PBE0-D3(BJ) run on gas-phase reaction MgCp(NHtBu) → MgCp + NHtBu finished: Mg-N bond length to the leaving ligand in the reactant = 1.898 Å, Σ(Wiberg-Mayer bond orders) to the leaving ligand = 0.45, relaxed force constant of the dissociating bond = 258 N/m, Q_Bader(L), L = leaving ligand, reactant geometry = -0.84 e, electronic dissociation energy to unrelaxed fragments = 316 kJ mol⁻¹